DFT results

Q: What does DFT (PBEsol) give for tetragonal Hf1 N2 Zr1 (space group P4/mmm)?
A: The bulk modulus is 281 GPa.

Q: What does PET-MAD-S 1.6 (machine-learned potential) give for Ga2AlPAs2 (space group Pm)?
A: The bulk modulus is 69 GPa.

Task: estimate the DFT (PBE) result for c-Si.
Answer: bulk modulus 89 GPa
Measurements on Si (Fd-3m) find a bulk modulus of 98 GPa (cubic diamond, 298 K).

Task: estimate the SevenNet-l3i5+D3(BJ) (machine-learned potential) result for orthorhombic F8 Mg1 Zn3 (space group Immm).
Answer: bulk modulus 102 GPa

Task: estimate the Stillinger-Weber (force field) result for ZnCd2Hg3Te6 (space group P1).
Answer: bulk modulus 44 GPa

Task: estimate the PET-OMat-S (machine-learned potential) result for hexagonal As1 Bi1 Hf3 P1 Ru3 (space group P-6).
Answer: bulk modulus 150 GPa

Q: What does MACE-MPA-0+D3(BJ) (machine-learned potential) give for Cu3In2AlO6 (space group C2/m)?
A: The bulk modulus is 136 GPa.

Task: estimate the r2SCAN+D3(BJ) result for cubic BaSnO3 (space group Pm-3m).
Answer: bulk modulus 168 GPa
Measurements on it find a bulk modulus of 145.87 GPa (cubic, ceramic, 298 K, about 95% dense, derived from measured E and G).

Q: What does DFT (PBE) give for ZnCdSn2O6 (space group R3)?
A: The bulk modulus is 129 GPa.

Task: estimate the DFT (PBEsol) result for CuAu-ordered Ga2AsP.
Answer: bulk modulus 77 GPa

Q: What does GFN1-xTB (tight binding) give for rhombohedral Ge1 Si1 Sn2 (space group R-3m)?
A: The bulk modulus is 51 GPa.

Q: What does MACE-MPA-0 (machine-learned potential) give for tetragonal Cd1 Li1 (space group P4/mmm) (remark: doubtful)?
A: The bulk modulus is 26 GPa.

Task: estimate the DFT (PBE) result for trigonal N6 Nb1 Ti5 (space group P-3m1).
Answer: bulk modulus 281 GPa

Task: estimate the SevenNet-0 (machine-learned potential) result for Ba4ZrPb3O12 (space group Im-3m).
Answer: bulk modulus 107 GPa

Q: What does SevenNet-l3i5 (machine-learned potential) give for orthorhombic Ge5 Si9 (space group Imm2)?
A: The bulk modulus is 82 GPa.

Q: What does PET-OMat-S+D3(BJ) (machine-learned potential) give for tetragonal As4 Mg1 Si2 Zn1 (space group I-4)?
A: The bulk modulus is 69 GPa.

Task: estimate the SevenNet-l3i5 (machine-learned potential) result for hexagonal C2 Si1 Ta1 (space group P63mc).
Answer: bulk modulus 199 GPa

Q: What does DFT (PBEsol) give for tetragonal Hf1 O6 Sr2 Ti1 (space group P4mm)?
A: The bulk modulus is 157 GPa.

Task: estimate the PET-MAD-S 1.6 (machine-learned potential) result for cubic B1 In3 N4 (space group P-43m).
Answer: bulk modulus 183 GPa

Q: What does PET-MAD-S 1.6 (machine-learned potential) give for fcc Sc?
A: The bulk modulus is 45 GPa.
In the lab, Sc (α, close-packed hexagonal, P63/mmc) shows a bulk modulus of 56.6 GPa (300 K).

Q: What does WC give for cubic Al3 In1 P4 (space group P-43m)?
A: The bulk modulus is 80 GPa.

Q: What does DFT (PBEsol) give for tetragonal Ge2 Ni1 Pd2 Ru1 (space group P-4m2)?
A: The bulk modulus is 187 GPa.

Q: What does DFT (PBEsol) give for ZrTa3C4 (space group Pm-3m)?
A: The bulk modulus is 318 GPa.

Q: What does DFT (PBE) give for monoclinic Cu1 Ga1 S1 Se1 (space group Cc)?
A: The bulk modulus is 67 GPa.

Q: What does DFT (PBEsol) give for tetragonal Ba1 S2 Te1 (space group P-421m)?
A: The bulk modulus is 41 GPa.

Q: What does PET-MAD-S 1.6 (machine-learned potential) give for orthorhombic Cd2 S1 Se2 Te1 Zn2 (space group Pmm2)?
A: The bulk modulus is 52 GPa.

Task: estimate the DFT (PBEsol) result for 2H-SiC.
Answer: bulk modulus 222 GPa
Experiment gives SiC (β (3C), F-43m) a bulk modulus of 211 GPa (298 K, from elastic constants).

Task: estimate the DFT (PBEsol) result for trigonal Al4 In4 N12 Sc3 Y1 (space group P3m1).
Answer: bulk modulus 206 GPa

Task: estimate the PET-MAD-S 1.6 (machine-learned potential) result for orthorhombic K2 N3 Na2 P1 Pb2 (space group Fmm2).
Answer: bulk modulus 33 GPa

Q: What does DFT (r2SCAN) give for cubic As1 In4 P3 (space group P-43m)?
A: The bulk modulus is 66 GPa.

Q: What does MACE-MPA-0+D3(BJ) (machine-learned potential) give for trigonal Ga4 Se3 Te1 (space group P3m1)?
A: The bulk modulus is 34 GPa.

Q: What does SevenNet-0 (machine-learned potential) give for monoclinic Mo1 O8 V3 (space group Cm)?
A: The bulk modulus is 117 GPa.